First-principles data

| Formula | Space group | Case | Method | Remark | Result |
|---|---|---|---|---|---|
| tetragonal Al2Ti | No. 141 | Mo-on-Al substitution (next to 8 Al and 4 Ti), 1 out of 16 | HSEsol | - | density of electronic states g(E) within roughly 0.4 eV on either side of the Fermi level 0.363 states/eV per atom |
| BaAl2Te4 | P4/nbm | (100) surface, 8.4 Å film | HISS | - | E_vac − E_CBM 3.2 eV |
| monoclinic W2ZrHfC4 | No. 12 | neutral Zr-on-W antisite, periodic cell with 32 atoms | MS-PBEl | - | density of electronic states g(E) within roughly 0.4 eV on either side of the Fermi level 0.287 states/eV per atom |
| tetragonal Al2Cu2Pd2ZrHf | No. 115 | Ga-on-Al substitution (site 1 of 2), 1 out of 8 | HSE06 | doubtful: it includes the strain energy of another functional's geometry | substitution energy E_sub 0.2 eV |
| Ta4Mn5Al | P4/mmm | neutral Ta vacancy (8-fold site), 40-atom cell | PBEsol | - | density of electronic states g(E) within roughly 0.4 eV on either side of the Fermi level 0.856 states/eV per atom; spin polarization around the Fermi energy -44.44 %; net magnetic moment of the simulation cell (spin only) 10.34 μB; largest atomic spin magnetic moment 1.078 μB |
| monoclinic CuLaSe2 | No. 14 | Cl-on-Se substitution (3-fold site), 1 out of 16 | PET-OMat-S (machine-learned potential) | - | substitution energy E_sub -0.4 eV |
| tetragonal PbCs2Cl2At2 | No. 139 | neutral Cs vacancy, periodic cell with 35 atoms | DD-RSH-CAM | - | largest atomic spin magnetic moment 0.111 μB |
| HfZr2TiN4 | I-4m2 | neutral N vacancy (next to 2 Hf, 1 Ti and 3 Zr), 32-atom cell | r2SCAN | - | density of electronic states g(E) within roughly 0.4 eV on either side of the Fermi level 0.373 states/eV per atom |